Calculated properties

Task: estimate the ωB97M-V/SMD//B3LYP-D4 with no outer waters result for aqueous [Ga(C7H6N2)(OH)(H2O)4]²⁺ (octahedral, singlet, ligand bound by 1 ring N, protonated at ring N; ligand, in any protonation state: benzimidazole).
Answer: IAO charge on Ga 1.32 e, intrinsic atomic orbital charge on the benzimidazole ligand 0.35 e, sum of IAO atomic charges over the OH ligand -0.55 e, mean IAO fragment charge per aquo ligand 0.22 e and most positive IAO partial charge among the hydrogen atoms 0.447 e

Q: What does ωB97M-V/SMD//B3LYP-D4 with no outer waters give for aqueous-phase [Ga(CH$_{2}$N$_{5}$)(CH$_{3}$N$_{5}$)(OH)$_{2}$(H$_{2}$O)] (trigonal bipyramidal, singlet, ligand bound by 2 ring N, protonated at ring N; ligand, in any protonation state: 5-aminotetrazolate)?
A: The IAO charge on Ga is 1.26 e, the q$_{IAO}$(CH$_{3}$N$_{5}$ ligand) is 0.26 e, the q$_{IAO}$(CH$_{2}$N$_{5}$ ligand) is -0.59 e, the average intrinsic atomic orbital (IAO) charge per OH ligand is -0.53 e, the q$_{IAO}$(H2O ligand) is 0.13 e and the most positive IAO partial charge among the hydrogen atoms is 0.428 e.

Q: What does ωB97M-V/SMD//B3LYP-D4 with no outer waters give for aqueous [Ga(C6H5N3)2(H2O)4]³⁺ (octahedral, singlet, ligand bound by 2 ring N, protonated at ring N ×2; ligand, in any protonation state: benzotriazole)?
A: The IAO charge on Ga is 1.31 e, the mean intrinsic atomic orbital charge per benzotriazole ligand is 0.35 e, the mean IAO fragment charge per aquo ligand is 0.25 e and the most positive IAO partial charge among the hydrogen atoms is 0.456 e.